DFT results

Q: What does r2SCAN+rVV10 give for a single Mo adatom on Cu(111) with Ir in a quarter of its top layer (remark: not checked against measurements; a lower route may have been missed; the adatom is metastable, as it's lower once it enters or rearranges the surface; it may sink or react before it hops; the added element's arrangement is assumed)?
A: The hopping barrier along the easiest diffusion direction is 0.656 eV and the barrier for replacement of a surface-layer atom by the adatom (exchange process) is 1.114 eV.

Q: What does DFT (PBEsol) give for Ru/Ru(0001), single adatom (remark: the same calculation in r2SCAN+rVV10 missed its lab check on barriers; functionals disagree on its spin)?
A: The hopping barrier along the easiest diffusion direction is 0.582 eV.